Computed values

Crystal & Symmetry & Case & Functional & Remark & Result \\
\hline
Sc$_{2}$Y$_{6}$CN & P4/mmm, No. 123 & in the Y$_{6}$Ga$_{2}$CN lattice & OFR2 & - & DOS near E$_{F}$ (about ±0.2 eV) 1.290 states/eV per atom \\
NiPt$_{2}$PdGe$_{2}$ & P3m1, No. 156 & +3% strain along the [1$\bar{1}$00] axis, no transverse cell relaxation & DFT (LDA) & - & DOS near E$_{F}$ (about ±0.2 eV) 0.406 states/eV per atom \\
WNb3C2N2 & P3m1 & - & DFT-r2SCAN & - & DOS near E$_{F}$ (about ±0.2 eV) 0.249 states/eV per atom; Hill-averaged shear modulus G$_{H}$ 207.4 GPa; Hill-averaged Young's modulus 513.6 GPa; elastic stiffness constant C$_{11}$ 591.9 GPa; elastic stiffness constant C$_{12}$ 209.5 GPa; elastic stiffness constant C$_{13}$ 131.6 GPa \\
In$_{4}$BaAs$_{2}$ & C2/m, No. 12 & - & DFT-PBEsol & - & DOS near E$_{F}$ (about ±0.2 eV) 0.414 states/eV per atom \\
B2 MnNi & - & - & v2-sregTM & - & DOS near E$_{F}$ (about ±0.2 eV) 0.763 states/eV per atom; mean Fermi velocity ⟨v$_{F}$⟩ 3.118 10⁵ m/s; degree of spin polarisation around E$_{F}$ -62.56 %; maximum atom-resolved spin moment 3.528 μB \\
NpOSe & P4/nmm, No. 129 & under uniaxial strain of +0.8% in the [100] direction & TASK & doubtful & DOS near E$_{F}$ (about ±0.2 eV) 0.884 states/eV per atom; degree of spin polarisation around E$_{F}$ 98.89 % \\
Al$_{5}$CoMn$_{4}$ & P4/mmm, No. 123 & - & WC & - & DOS near E$_{F}$ (about ±0.2 eV) 0.484 states/eV per atom; degree of spin polarisation around E$_{F}$ -30.01 %; maximum atom-resolved spin moment 2.407 μB \\
IrCo3CuAl3 & P4mm & - & DFT-PBEsol & - & DOS near E$_{F}$ (about ±0.2 eV) 0.636 states/eV per atom; degree of spin polarisation around E$_{F}$ -40.83 %; maximum atom-resolved spin moment 1.669 μB \\
Cd4HgO5 & I4/m & - & DFT-r2SCAN & - & DOS near E$_{F}$ (about ±0.2 eV) 0.135 states/eV per atom \\
MgNi$_{5}$As & P4/mmm, No. 123 & - & LAK & - & DOS near E$_{F}$ (about ±0.2 eV) 0.845 states/eV per atom \\
monoclinic Ti2NbWC3 & Cm & - & DFT-r2SCAN & - & DOS near E$_{F}$ (about ±0.2 eV) 0.377 states/eV per atom \\
Al$_{6}$Cu$_{3}$Pt & P3m1, No. 156 & under biaxial strain of -1.2% in the (0001) plane & BEEF-vdW & - & DOS near E$_{F}$ (about ±0.2 eV) 0.291 states/eV per atom; strain energy 3.415 meV/atom; mean in-plane stress σ$_{∥}$ (positive = tensile) -2.945 GPa \\